AgCd₂GaO₄ (Fmm2, orthorhombic); DFT (LDA); density of states within about 0.4 eV of the Fermi level: 0.258 states/eV per atom